First-principles data

Q: What does ωB97M-V//ωB97X-D3(BJ) give for the gas-phase ion-pair formation e⁻ + Cr(CO)4(NMe3) → Cr(CO)4⁻ + NMe3⁺ + e⁻ (remark: not checked against measurements)?
A: The thermochemical threshold Eth(0 K) is 7.63 eV.

Task: estimate the LDA on PBEsol geometries result for F randomly substituted for Si in orthorhombic TiSi2 (#70) (concentration 9% on the silicon sublattice, 6.2 per 100 sites overall) (remark: many defects may have changed form on relaxing).
Answer: density of states at the Fermi level 0.46 states/(eV atom)

Q: What does r2SCAN meta-GGA give for one F atom captured by the Al monovacancy in trigonal Al3Ni2 (#164) (lowest-energy Al site, F coordinated by 2 Al, one Ni atom moved from its own sublattice to the Al sublattice)?
A: The F Bader charge is -1.01 e and the fluorine atomic volume V from Bader partitioning is 12.4 Å³.

Task: estimate the r2SCAN meta-GGA result for an excess hydrogen atom in a-W4N (single cell, highest saddle point on the lowest-barrier percolation path, W neighbors at 1.70, 1.77 and 1.80 Å) (remark: a learned potential made the glass).
Answer: imaginary wavenumber of H with the host held fixed, lowest of its three modes 461 1/cm, vibrational wavenumber of H in the frozen host (intermediate of three modes) 1690 1/cm and vibration frequency of the stiffest of the three hydrogen modes in a static host 2205 1/cm

Task: estimate the r2SCAN+rVV10 result for Br adsorbed on clean Rh(111), coverage 8.0 nm⁻² (0.75 nm² surface cell) (remark: r2SCAN+rVV10's magnetism here may be an artefact).
Answer: mean Bader charge of added Br bonded to 2 Rh -0.28 e and d(Br-Rh), mean for added Br bonded to 2 Rh 2.518 Å

Task: estimate the LAK on r2SCAN geometries result for a Ga atom (bonded to 4 O; 3.41 Å from the defect) at an O vacancy (charge 0; the missing O was bonded to 1 In and 2 Ga; nearest metals In at 1.2 Å, Ga at 1.6 Å, Ga at 3.2 Å, Ga at 3.3 Å and Ga at 3.4 Å) in amorphous In-Ga-Zn-O (In:Ga:Zn = 1:4:1) (remark: such values missed their lab check; a learned potential made the glass; includes a lasting rearrangement of the glass).
Answer: ⁷¹Ga quadrupole coupling C_Q (eQV_zz/h) -16.6 MHz

Task: estimate the rev-vdW-DF2 result for the surface reaction PCH3_ads → CH3_ads + P_ads on single-crystal Cu(111) (remark: not checked against measurements).
Answer: reaction energy at infinite separation of the adsorbed species 0.66 eV

Task: estimate the PBEsol on r2SCAN geometries result for an extra V atom in amorphous Cu50Ta50 (relaxed from the largest voids, mean over sites) (remark: not checked against measurements; a learned potential made the glass).
Answer: solution energy with bulk vanadium as the reference state 0.85 eV and solution energy at the saddle point of the lowest-barrier hop, relative to bulk V 1.92 eV

Task: estimate the DFT-LDA result for antipolar orthorhombic (Pbca) Hf0.5Zr0.5O2 with Mg on 6.25% of the cation sites and W on 6.25% of the cation sites (stress-free, one quasi-random Hf14Zr14Mg2W2O64 cell) (remark: not checked against measurements).
Answer: energy referenced to the polar Pca21 structure -10.9 meV per formula unit

Task: estimate the RPBE//rev-vdW-DF2 result for the reaction MoO2Cl2(g) + 9 SiH2I2(g) → MoSi2(s) + 2 SiI3OH(g) + 4 SiHI3(g) + SiCl2(g) + 6 H2(g) (remark: this method missed its lab check, putting depositions too far uphill).
Answer: ZPE-uncorrected reaction energy (electronic energies only) -1.76 eV, free energy of reaction, ΔGr, at 200 °C and a partial pressure of 1 bar for each gas -2.92 eV, free energy of reaction, ΔGr, at 300 °C and a partial pressure of 1 bar for each gas -3.16 eV and free energy of reaction, ΔGr, at 400 °C and a partial pressure of 1 bar for each gas -3.42 eV

Task: estimate the HISS result for the oxygen vacancy complexed with nitrogen in the vicinity of the interface of amorphous Al2O3 with bixbyite-type In2O3(001) (in bixbyite In2O3, 2.4 Å from interface 1) (remark: one site in one model; shallow levels aren't counted; the passivant doesn't stay bonded at the defect; the defect moves or rebonds away from this site; includes a wider rearrangement of the stack; a more oxidized form may be more stable).
Answer: energetically favoured defect charge with the Fermi level at the VB edge of bixbyite-type In2O3 5 e

Task: estimate the PBEsol on r2SCAN+rVV10 geometries result for Zr_Ti at the 180° (100) domain wall in tetragonal BaTiO3 (SrTiO3-clamped a and b axes, net charge 0 on the defect, crystal coordinates (0.5, 0.5, 0.5) in the non-polar parent cell, defect density on the wall 1 per 65 Å², wall moving as a whole flat front) (remark: not checked against measurements).
Answer: domain-wall step barrier through the defect, easier direction 0.203 eV

Task: estimate the RPBE//rev-vdW-DF2 result for OH adsorbed on Ir(211) with an F precoverage of 12.8 nm⁻² (surface cell area 1.09 nm²) (remark: the same calculation in rev-vdW-DF2 missed its lab check on clean surfaces; the layer rearranges into a higher form than its reference, and a lower one may exist).
Answer: formation energy with H2O(g) and H2(g) as reference states 0.73 eV and shift in adsorption energy vs. the clean surface (positive if weaker) 1.03 eV

Q: What does harmonic transition-state theory on RPBE//rev-vdW-DF2 give for the surface reaction PtF4* → PtF3* + F* over PtSi(011), Si-terminated, axes b < a < c, with a preadsorbed Pt density of 12.7 per nm² (surface cell area 1.58 nm²) (remark: the surface itself rearranges; the layer rearranges into a lower form than its reference; an adsorbed state may be short-lived; the layer has a lower arrangement that the search missed; counts from the reactant's rearranged layer; the top may be too high, as its layer is in a higher form than the reactant's; the layer is metastable)?
A: The log₁₀ of the forward rate constant kf (s⁻¹) at 200 °C is 13.0, the log₁₀ of the forward rate constant kf (s⁻¹) at 300 °C is 13.1 and the log₁₀ of the forward rate constant kf (s⁻¹) at 400 °C is 13.1.

Task: estimate the HSE06 on r2SCAN geometries result for an O atom (bonded to 1 In, 1 Ga and 1 Zn; 3.43 Å from the defect) at an O vacancy holding one H (charge -1; as H on metal; the missing O was bonded to 2 In and 1 Ga; nearest metals Zn at 1.6 Å, Ga at 1.7 Å, In at 2.3 Å, In at 2.5 Å and In at 3.7 Å) in amorphous In-Ga-Zn-O (In:Ga:Zn = 1:2:1) (remark: such values missed their lab check; a learned potential made the glass; metals trap two of the electrons, and in HSE06 such forms are almost never as stable as charge +1).
Answer: nuclear quadrupole coupling constant C_Q of ¹⁷O 5.02 MHz

Q: What does HSE06 hybrid DFT give for the complex formed by a substitutional Zn impurity at the Al site and a vacancy on the Al sublattice (Zn_{Al}–V_{Al}) in AlN (μ_tot(q = -2) = 2 μB, μ_tot(q = -3) = 1 μB, q = -3 in a metastable atomic configuration) (remark: the pair isn't bound at some charges; such energies were too low in their lab check)?
A: The Eem for electron capture at q = -2 (vertical, if radiative) is 1.86 eV, the Franck-Condon photoionization energy for electron release from charge -3 is 3.33 eV, the classical (Franck-Condon) emission energy for radiative hole capture at charge -3 is 2.26 eV and the E_abs for hole photoemission to the valence band from q = -2 (vertical) is 3.74 eV.

Task: estimate the r2SCAN meta-GGA result for an In atom (bonded to 6 O; to 5 O without the defect; 2.66 Å from the defect) at interstitial H (charge -1; as a hydroxyl; nearest metals In at 2.6 Å, In at 2.7 Å, In at 2.7 Å, In at 2.8 Å and In at 2.9 Å) in amorphous In-Ga-Zn-O (In:Ga:Zn = 2:3:1) (remark: such values missed their lab check, which had only other elements; a learned potential made the glass; it may ionize in a larger cell; metals trap two of the electrons, and in HSE06 such forms are almost never as stable as charge +1; includes a lasting rearrangement of the glass).
Answer: C_Q(¹¹⁵In) 167 MHz and quadrupolar asymmetry 0.53

Task: estimate the DFT (PBEsol) result for the band of the symmetric N-C stretch of CH3 bonded to N (one mode per cell) at the reacting site after the step O-H* + SiMe2(NMe2)2 → O-SiMe2(NMe2)* + HNMe2 on hydroxylated (101) face of α-cristobalite SiO2 with 4.9 OH nm⁻² present as single silanols (cell area 1.6 nm²) (remark: not checked against measurements; the product may have lower forms).
Answer: infrared band strength per cell for out-of-plane polarisation 45 km/mol

Task: estimate the r2SCAN meta-GGA result for an O vacancy with added 2 F near the interface of amorphous SiO2 on β-Ga2O3(-201) (1.0 Å into the β-Ga2O3 from interface 1) (remark: one site in one model; the same calculation in HSE06 missed its lab check).
Answer: (+1/0) charge transition level above the VBM of β-Ga2O3 0.13 eV

Q: What does r2SCAN+rVV10 give for initially bare monoclinic WO3(001), after adsorbing 2.8 HBr per nm² (1.08 nm² cell) (remark: from a provisional projection)?
A: The average W-O back-bond ICOHP before surface modification (bonds that stay intact, surface W that receives 1 added Br) is -7.01 eV and the ICOHP_avg,after of retained W–O back bonds for surface W coordinated by 1 added Br is -7.02 eV.

Q: What does rev-vdW-DF2 give for an ordered monolayer of the aminosilane C8H21NSi (O-H* + R-SiMe2(NMe2) → O-SiMe2R* + HNMe2, R = butyl) on hydroxylated α-Al2O3(1-102) (terminal OH: 4.1 per nm², bridging OH: 4.1 per nm²) (2.05 molecules/nm², 1 per cell) (remark: not checked against measurements)?
A: The average reaction energy per adsorbate (uncoated surface and gas as reference, negative = favourable) is -1.21 eV and the grafting energy per unit area from the vapour onto the ungrafted surface (negative = favourable) is -2.5 eV/nm².

Q: What does HSE06 hybrid DFT give for the complex formed by a substitutional N impurity at the O site and a substitutional Y impurity at the Hf site (N_{O}–Y_{Hf}) in ZrHfO4 (#7) (polar orthorhombic phase, Hf and Zr in alternate (001) planes, charge +3, spin 1/2, on the O site with 2 Hf and 1 Zr at a mean 2.11 Å, about C1 symmetry, nucleus: O with 2 Zr at 2.13 to 2.25 Å and 2 Hf at 2.13 to 2.34 Å, 2.53 Å from the atom with the most spin)?
A: The ¹⁷O HFC principal value Aii (lowest in magnitude) is -0.56 MHz, the ¹⁷O A-tensor eigenvalue of intermediate magnitude is -0.64 MHz, the ¹⁷O HFC principal value Aii (greatest in magnitude) is -10.3 MHz and the core-polarization contribution to the ¹⁷O isotropic hyperfine coupling constant is 2.29 MHz.

Task: estimate the HSE06 hybrid DFT result for an O vacancy plus H close to the interface between Al2O3 and the cation-terminated (001) face of In0.5Ga0.5As (interface 1 (cation-terminated upper (001) face of In0.5Ga0.5As under Al2O3), 0.1 Å into In0.5Ga0.5As) (remark: one site in one model; the passivant doesn't stay bonded at the defect).
Answer: net spin magnetic moment in charge state +3 0.00 μ_B, shortest bond distance from the H atom, to a neighbouring O, charge state +3 0.965 Å and IAO partial charge on H (charge state +3) 0.40 e

Task: estimate the rev-vdW-DF2 result for Ta(CH3O)4(NH3)* → Ta(CH3O)4(NH2)* + H* on the N-terminated ε-TaN(10-11) surface (remark: this method puts whole depositions too far uphill; a bond is so stretched that an adsorbate may be little more than its pieces).
Answer: reaction energy at infinite separation of the adsorbed species -0.91 eV